At the r2SCAN level, Rh4IrIn5 [P4/mmm] shows an interband ε2 (0.5 eV) of 24, an interband ε2 (0.75 eV) of 17, an interband ε2 (1 eV) of 18, an interband ε2 (1.25 eV) of 18, an interband ε2 (1.5 eV) of 16 and an interband ε2 (2 eV) of 14.